First-principles data

r2SCAN+rVV10 run on Y-Ru-Bi compound Y₆RuBi₂ (space group P6̄2m) finished: 4d-projected local density of states at the Fermi level per eV per yttrium atom = 0.67, 4d-projected local density of states at the Fermi level per eV per ruthenium atom = 0.48, 6s-projected local density of states at the Fermi level per eV per bismuth atom = 0.010, 6p-projected local density of states at the Fermi level per eV per bismuth atom = 0.080
r2SCAN meta-GGA run on La-Ag-In compound La₆Ag₅In (space group Cmmm) finished: 5d-projected local density of states at the Fermi level per eV per lanthanum atom = 1.15, 4f-projected local density of states at the Fermi level per eV per lanthanum atom = 0.10, 4d-projected local density of states at the Fermi level per eV per silver atom = 0.069, 5s-projected local density of states at the Fermi level per eV per indium atom = 0.034, 5p-projected local density of states at the Fermi level per eV per indium atom = 0.35
r2SCAN meta-GGA run on Ni-Rh-Ga compound Ni₃Rh₃Ga₂ (space group Pmmm) finished: 3d-projected local density of states at the Fermi level per eV per nickel atom = 1.00, 4d-projected local density of states at the Fermi level per eV per rhodium atom = 0.63, 4s-projected local density of states at the Fermi level per eV per gallium atom = 0.024, 4p-projected local density of states at the Fermi level per eV per gallium atom = 0.091
r2SCAN meta-GGA run on Ba-La-Zn compound BaLa₅Zn₄ (space group P4/mmm) finished: 5d-projected local density of states at the Fermi level per eV per barium atom = 0.82, 5d-projected local density of states at the Fermi level per eV per lanthanum atom = 1.27, 4f-projected local density of states at the Fermi level per eV per lanthanum atom = 0.12, 3d-projected local density of states at the Fermi level per eV per zinc atom = 0.016